{"compound": "In₂Au₆Pd(100) slab", "space_group": "C2/m", "system": "8.9 Å thin film", "method": "DFT-PBEsol", "remark": "doubtful", "density of states within about 0.2 eV of the Fermi level [states/eV per atom]": 0.301}